DFT results

Al5AgTi [No. 123] was studied in DFT (PBEsol), where its bulk modulus B equals 98 GPa.
PtSrTeO6 [No. 149] (-1.5% biaxial strain in the (0001) plane) was studied in r2SCAN meta-GGA, where its cell volume per atom equals 14.0 Å³/atom.